Computed values

Task: estimate the r²SCAN result for La3ErO6 in R-3 (window: 120 400).
Answer: wavenumber of the most intense infrared band in the 120–400 cm⁻¹ region 264 1/cm, integrated molar absorption coefficient of the strongest IR line from 120 to 400 cm⁻¹ 3204 km/mol per formula unit, volume-normalised total infrared band strength in the range 120–400 cm⁻¹ 50.45 km/mol per Å³, fraction of the full-spectrum IR intensity in the strongest line between 120 and 400 cm⁻¹ 36 % and frequency of the highest optical mode at q = 0 neglecting LO–TO splitting 567 1/cm